Calculations on TaV2TiC4 [Pmm2] with DFT (PBEsol) yield a Debye temperature from elastic constants of 800.8 K. Calculations on InAlP2 [Pmm2] with PET-OMAD-S (machine-learned potential) yield a Debye temperature from elastic constants of 359.4 K. Calculations on CdNaRbSe2 [I-4m2] with DFT (PBEsol) yield a Debye temperature from elastic constants of 162.1 K. Calculations on W2TaB6 [R-3m] with PET-OMAD-S (machine-learned potential) yield a Debye temperature from elastic constants of 566.0 K.